ZrTi2GeO8 in Cm
functional: LDA
remark: doubtful: it includes the strain energy of another functional's geometry
E_f: -3.10 eV atom⁻¹

Ge4SeTe3 in Cm
functional: PET-MAD-S 1.6 (machine-learned potential)
E_f: -0.06 eV atom⁻¹

InNaSc2Se4 in No. 10
functional: HSE06
remark: doubtful: it includes the strain energy of another functional's geometry
E_f: -1.56 eV atom⁻¹

Fe2Ni2PdPt in No. 123
functional: SCAN
remark: doubtful: it includes the strain energy of another functional's geometry
E_f: -0.14 eV atom⁻¹